DFT results

SbI2F in #2; r²SCAN+rVV10; modulus of rigidity: 4 GPa; Young modulus: 11 GPa
Ni5Ca6LiN6 in #47; r2SCAN; modulus of rigidity: 53 GPa; Young modulus: 135 GPa